First-principles data

According to r2SCAN, a stack of amorphous SiO2 between Mo(110) electrodes with 1.8 extra O atoms/nm² (interface 1) (remark: one small model of the interface; the same calculation in HSE06 failed its lab check on electron barriers) has a p-type SBH, E_F − E_VBM(oxide) of 3.66 eV.
At the scalar-relativistic r2SCAN level, an isolated system of one neutral phosphorus atom and one neutral indium atom (lowest electronic state found, classical scattering by the repulsive part of the potential, P striking In at rest, by laboratory energy) (remark: not checked against measurements) shows an elastic stopping cross section at 127 eV of 164 eV Å², an elastic stopping cross section at 381 eV of 302 eV Å², an elastic stopping cross section at 1270 eV of 532 eV Å² and an elastic stopping cross section at 3809 eV of 765 eV Å².
At the r2SCAN on HSE06 geometries level, C at the O position adjacent to H in an interstitial position in monoclinic hafnium oxide (charge 0, spin 1/2, on the O site with 3 Hf at a mean 2.08 Å, about C1 symmetry, nucleus: H with 1 C at 1.10 Å and 1 Hf at 2.24 Å, part of the defect, 1.1 Å from the atom with the most spin) (remark: this charge is never the stable one) shows a ¹H isotropic hyperfine coupling constant of -38.4 MHz, a T(¹H) (A∥ = A_iso + 2T) of -16.4 MHz and a net unpaired spin inside the atomic Voronoi polyhedron of 0.060 electrons.
At the ωB97M-V without VV10//ωB97X-D3(BJ) level, gaseous MnCl(CO)5 (name: pentacarbonylchloromanganese) shows a molecular dipole moment of 3.71 D.